Relaxed structures from a DFT study of a free-standing (111) film of 2 cation layers cut from non-polar orthorhombic (Pbcn) ZrO2; indexed on a 5.0 × 5.6 × 5.2 Å cell, bare

They can include metastable forms, forms that only their symmetry keeps from distorting, and reference structures, such as a clean host or a free molecule. Many lattices were held, and may come from another functional. Learned potentials proposed many of the starting structures, and made any amorphous part.

A film (16 O and 8 Zr atoms), relaxed in r2SCAN+rVV10:
24
Lattice="7.2216 0 0 -3.5017 6.6749 0 0 0 18.8" pbc="T T F"
O 0.68 5.813 6.975
O 1.706 1.41 7.063
O 5.978 1.963 7.169
O 4.147 5.354 7.505
Zr -1.121 6.368 7.747
Zr 2.296 6.553 7.891
Zr 4.495 3.157 8.105
Zr 0.543 2.646 8.199
O -0.949 4.185 8.522
O 2.454 3.476 8.608
O 4.147 1.129 8.714
O 0.043 0.964 9.157
O 1.876 5.785 9.759
O -1.217 6.448 9.788
O 4.492 3.234 10.166
O 0.539 3.23 10.405
Zr 2.547 3.988 10.58
Zr -1.114 4.634 10.678
Zr 4.185 0.713 10.82
Zr 0.605 0.832 11.06
O 2.482 1.88 11.428
O 4.198 5.444 11.414
O 5.968 1.208 11.656
O 0.132 5.693 11.825
